Calculated properties

CHCHCHCHC adsorbate on Ru(10-15) / r2SCAN+rVV10//rev-vdW-DF2 (remark: the same calculation in rev-vdW-DF2 missed its lab check) / E_form using CH₄ gas and H₂ gas as references: 3.90 eV
amorphous 2:2:1 indium-gallium-zinc oxide, O atom (neighbours In at 2.09 Å (which has 6 O), In at 2.14 Å (6 O), In at 2.15 Å (5 O), Zn at 2.15 Å (5 O)), non-defective cell, melt-quench realization 2 / HSE06 ΔSCF on r2SCAN geometries (remark: not checked against measurements; a learned potential made the glass) / O 1s core-level binding energy shift relative to the O average in the defect-free film: -0.01 eV